crystal	symmetry	case	theory	remark	surface energy γ [J m-2]
orthorhombic Lu<sub>3</sub>SbO<sub>7</sub>(011) slab	Cmcm, orthorhombic	-	r2SCAN meta-GGA	-	1.1
triclinic CuIn<sub>8</sub>P<sub>7</sub>F<sub>48</sub>(10-1) slab	P1, triclinic	-	r2SCAN meta-GGA	-	0.1
CuHg2AlS4	I-4	(101) surface	r²SCAN+rVV10	may be polar	0.6
La7YSc8O24	Cm	(12-1) surface	r2SCAN meta-GGA	-	1.3
orthorhombic InCo<sub>2</sub>Tb<sub>2</sub>(061) slab	Cmmm, orthorhombic	-	r2SCAN meta-GGA	-	1.3
monoclinic Cd<sub>8</sub>Mg<sub>8</sub>Te<sub>3</sub>Se<sub>12</sub>S(011) slab	C2, monoclinic	-	r2SCAN meta-GGA	-	0.4
suolunite (Ca<sub>2</sub>Si<sub>2</sub>O<sub>5</sub>(OH)<sub>2</sub>·H<sub>2</sub>O)	-	(100) surface plane	r2SCAN meta-GGA	perhaps lowered by a distortion	0.7
tetragonal CoFe<sub>2</sub>B<sub>2</sub>(211) slab	P4/mbm, tetragonal	-	r2SCAN meta-GGA	-	2.7